According to GGA-PBEsol, Cr3Si-type Nb₃Pt has a Poisson's ratio (Hill average) of 0.325, a longitudinal speed of sound in a polycrystal of 5.425 km/s, a transverse speed of sound in a polycrystal of 2.764 km/s and an elastic Debye temperature of 359.6 K.

At the GGA-PBEsol level, MgZrRhAl (space group F-43m) shows a Poisson's ratio (Hill average) of 0.310, a longitudinal speed of sound in a polycrystal of 5.814 km/s, a transverse speed of sound in a polycrystal of 3.049 km/s and an elastic Debye temperature of 400.0 K.